Simulation summary

With r²SCAN+rVV10, we obtain for a vacuum-separated Hf0.5Zr0.5O2 (001) slab containing 6 cation planes and constructed from the non-centrosymmetric orthorhombic structure (space group Pca2_1) (polar c axis, alternating Hf and Zr planes, 3 H2O adsorbed on each surface per 26 Å² cell, surfaces labeled by the as-cut polarization) (remark: not checked against measurements; the film left that phase as it relaxed, and what it became depends on the search) a surface excess stress per side of the slab, parallel to the 5.04 Å cell axis (negative if compressive) of -1.71 N/m, a half the slab's total excess 2D stress perpendicular to the 5.04 Å lattice vector (tensile positive) of 2.90 N/m and a magnitude of the excess shear stress per face along the 5.04 Å cell edge of 0.26 N/m.